Simulation summary

Within r2SCAN+rVV10, cubic LuIrBi (space group F-43m) is found to have a volume of 23.4 Å³/atom.
The (20-1) face of monoclinic SrV2O6 (strontium metavanadate) (space group C2/m) was studied in r2SCAN+rVV10, where its surface energy equals 0.51 J/m2.
Within vdW-DF3-opt2, monoclinic NeArAs4O6 (space group Cm) is found to have a computed band gap of 4.18 eV.
AcNi4In (space group Cmmm) was studied in r2SCAN, where its density equals 9.71 g/cm³, its cohesive energy equals 4.29 eV/atom and its states at Fermi level equals 0.428 per eV per atom.
Within PBE, cubic CaLuIr2 (space group Fm-3m) is found to have a volume of 19.2 Å³/atom.
The (110) surface of LuIn3 (space group Pm-3m) was studied in PBE, where its work function equals 3.90 eV.
trigonal Li2MgO2 (space group P-3m1) was studied in DD-r2SCANH, where its excess of the least direct gap over the band gap by DD-r2SCANH equals 0.00 eV.
Al2O3: α-Al2O3 with 1 C, 1 N and 1 O added, and 2 Al removed, in charge state −1, structure db7217 was studied in PBEsol, where its energy from the start equals 1.40 eV.
Cr3AlB4 (space group Pmmm) was studied in r2SCAN (remark: the magnetic order is undecided), where its largest atomic moment equals 1.53 μB, its magnetisation equals 0.00 T, its size of the spin polarisation at Fermi level equals 0.0 % and its lead of parallel spins over the best other order equals -0.9 meV per magnetic atom.
Within PBE, a tetragonal TlCu2Se2(001) slab (space group I4/mmm) (differently terminated) is found to have a surface energy of 0.26 J/m2.
a monoclinic ScGeO2N(001) slab (space group C2/m) was studied in r2SCAN, where its ionisation energy by the slab's functional equals 6.72 eV and its electron affinity by the slab's functional equals 3.20 eV.
Within PBE, F–Si–CH2–Si–Cl dimers at −2% strain is found to have a strain and crowding energy of 0.73 eV per dimer and an ionisation energy of 5.27 eV.
Within r2SCAN, a tetragonal LiGaSi2N4(110) slab (space group I-42m) is found to have an ionization potential of 6.53 eV.
the rhodium (111) facet subjected to a strain of −2% was studied in RPBE with the computational hydrogen electrode, where its overpotential of oxygen reduction equals 1.09 V.
Within band alignment in G0W0 (on r2SCAN's bands), a trigonal LiMgCl3(0001) slab (space group P-31m) is found to have an ionisation energy by G0W0 of 8.45 eV and an electron affinity by G0W0 at the most stable face of -0.17 eV.
Within r2SCAN, hexagonal Ni5GaSb3 (space group P-6m2) is found to have a computed band gap of 0.00 eV.